Calculated properties

| Crystal | System | Method | Remark | ⁶⁷Zn quadrupole coupling constant (C_Q) [MHz] | Asymmetry parameter η of the electric field gradient tensor |
|---|---|---|---|---|---|
| low-density non-crystalline InGaZnO4 (mass density 5.53 g/cm³) | Zn atom (bonded to 4 O; 2.86 Å from the defect) at interstitial H (charge -1; as H on metal; nearest metals Zn at 1.6 Å, Zn at 1.7 Å, Zn at 2.5 Å, Zn at 2.9 Å and Zn at 3.1 Å) | r2SCAN meta-GGA | such values missed their lab check; a learned potential made the glass; usually not the lowest form at this charge; includes a lasting rearrangement of the glass | 19.7 | 0.59 |